{"compound": "the gas-phase protolysis TaH3Cl2 + H2 → TaH4Cl + HCl", "method": "ωB97X-D3(BJ)", "Ta-H distance (new bond in the first product) [Å]": 1.76, "Ta-H Mayer bond order (new bond in the first product)": 0.97, "Hirshfeld charge on the Ta in the first product [e]": 0.59, "H-Cl distance (new bond in the second product) [Å]": 1.28, "H-Cl Mayer bond order (new bond in the second product)": 0.99}